PBE0-D3(BJ)/SMD//B3LYP-D4 gives the wet-etch step in which H2O2 cleaves the In-N bond of In(NH2)2(NH3)-NHIn(NH2)2(NH3), a cluster representing InN, in water without breaking its own O-O bond (explicit solvation by 3 further H2O, 1 mol dm⁻³ etchant, mechanism in which the metal first coordinates the new ligand) (remark: this method missed its lab check; the change with temperature is unreliable; the metal has fewer neighbors than in many solids, so may react far more easily than its film; the metal may hold too few waters; ωB97M-V's barriers on metals are below measured ones; forms with a further bridge, which can be much lower, were left out) a decadic logarithm of the Eyring–Polanyi rate per bond in s⁻¹ at 80 °C with etchant at 1 mol dm⁻³ of 6.4.
rev-vdW-DF2 predicts that an ordered monolayer of the phosphonic acid C8H19O3P (R-PO(OH)2 → RPO3H* + H*, R = octyl, H* on a surface anion) on adsorbate-free monoclinic ZrO2(001) surface (grafting density 2.48 molecules/nm², 2 per simulation cell) (remark: this kind of calculation missed its lab check; such tilts were far too large; protons moved, so the layer isn't quite the equation's product; includes a rearrangement of the surface) has an average cant angle of the tails, measured from the surface normal of 62.5 deg.
r2SCAN meta-GGA predicts that an O atom (bonded to 2 In and 2 Zn; 3.99 Å from the defect) at interstitial H (charge -1; as H on metal; nearest metals In at 1.8 Å, Zn at 1.8 Å, Zn at 2.8 Å, Zn at 2.9 Å and Zn at 3.0 Å) in amorphous InZnO_x (In/Zn = 1/5) (remark: not checked against measurements; a learned potential made the glass; usually not the lowest form at this charge; without the cell's charged background, about 0.2 eV higher per unit of positive charge; with the core hole its sign may differ) has an initial-state ΔBE(O 1s) vs. the O mean in the defect-free film of -0.15 eV and an initial-state O 1s core-level shift (CLS) from the same atom's binding energy in the pristine structure of -0.11 eV.
r²SCAN+rVV10 predicts that perovskite CaTiO3 with 1 Ti replaced by Zn and 2 Ca by La in a supercell of 8 formula units (lowest-energy config. found, stress σ = 0, s.g. P1) (remark: not checked against measurements) has a CN_eff(La) of 8.2, a maximum atomic displacement of La relative to its ideal position of 0.18 Å, a mean titanium–ligand distance of 1.949 Å, a minimum bond length around Ti of 1.842 Å, a CN_eff(Ti) of 5.8 and a maximum atomic displacement of Ti relative to its ideal position of 0.13 Å.
RPBE//rev-vdW-DF2 gives H elimination from adsorbed Ir(hfac)(CO)2, Ir(hfac)(CO)2* → Ir(CF3C(O)CC(CF3)O)(CO)2* + H*, on Ir(211) at an Si precoverage of 2.2 nm⁻² (1.82 nm² cell, hfac: hexafluoroacetylacetonate) an activation barrier relative to the adsorbed reactant of 1.05 eV and a transition-state level on the energy profile, with the gas-phase reactant as zero of 0.24 eV.
optB88-vdW//rev-vdW-DF2 predicts that the reaction SiH3CH3* → CH3* + SiH3* on Ni/Si-terminated NiSi(111) precovered with 1.9 dmap per nm² (1.54 nm² cell, dmap: 1-dimethylamino-2-propoxide) (remark: not checked against measurements; an adsorbed state may be short-lived; the layer has a lower arrangement that the search missed) has a ΔE_rxn (species adsorbed separately) of -1.13 eV.
PBE0-D3(BJ)/SMD//B3LYP-D4 gives Ge–H bond cleavage in GeH3-H by NH2O⁻ in aqueous solution (extra explicit waters: 3, etchant: 1 M, mechanism: direct (no adduct), path: alternative to the lowest found) (remark: this method missed its lab check; ωB97M-V's barriers for Ge and SiGe are far above those from measured etch rates) a Δ‡G at 25 °C (greatest increase from the reactants or any preceding local minimum) of 128.1 kJ mol⁻¹.
HSE06 on r²SCAN geometries predicts that an O atom (bonded to 1 In and 2 Ga; 3.88 Å from the defect) at interstitial H (charge -1; as a hydroxyl; nearest metals Ga at 2.5 Å, In at 2.7 Å, In at 2.8 Å, In at 3.2 Å and Ga at 3.2 Å) in amorphous 1:4:1 indium-gallium-zinc oxide (remark: such values missed their lab check; a learned potential made the glass; metals trap two of the electrons, and in HSE06 such forms are almost never as stable as charge +1) has a ¹⁷O QCC (C_Q) of 4.99 MHz.
optB88-vdW//rev-vdW-DF2 predicts that the reaction MoO(acac)2(OH)* → MoO2(acac)2* + H* on Mo(321) (acac: acetylacetonate) (remark: this method puts whole depositions too far uphill) has a ΔE_rxn (species adsorbed separately) of -0.34 eV.
RPBE gives diffusion of the pair of substitutional Cl and a vacancy on Ru sites along the coincidence interface of RuAl(110) with Ti-terminated TiN(111) (13:21 coincidence cell, rotation angle 11.3°, TiN strained by 1.7% and -1.2%) (remark: the same calculation in r2SCAN missed its lab check; an idealized interface; a path might leave an antisite behind) an Em along [001] of 3.77 eV, an Em along [1-10] of 3.77 eV, a lowest activation energy for migration along the boundary minus that in the bulk of 1.62 eV and a migration barrier in the easiest direction minus the bulk's, plus the segregation energy of -0.41 eV.
harmonic transition-state theory on r²SCAN+rVV10//rev-vdW-DF2 predicts that the reaction Hf(N(CH3)2)(Cp)* → Hf(N(CH3)2)* + (Cp)* on Si-terminated HfSi(210) (axes b < c < a) (remark: the same calculation in rev-vdW-DF2 missed its lab check on barriers; the saddle has no imaginary mode on a rigid slab; a much lower path may exist) has a log₁₀ of the forward rate constant kf (s⁻¹) at 200 °C of -13.1, a log₁₀ of the forward rate constant kf (s⁻¹) at 300 °C of -8.6, a log₁₀ of the forward rate constant kf (s⁻¹) at 400 °C of -5.4 and a lg(k_rev/s⁻¹) at 300 °C, site-normalised, unit coverages of 6.1.
DD-PBE0 on HSE06 geometries predicts that a silicon substitutional on yttrium in cubic Y2O3 (charge +2, spin 1/2, on the Y site with 6 O at a mean 2.28 Å, about C1 symmetry, nucleus: Y with 6 O at 2.21 to 2.48 Å, 2.23 Å from the atom with the most spin) has a Voronoi spin population of the atom of -0.013 electrons.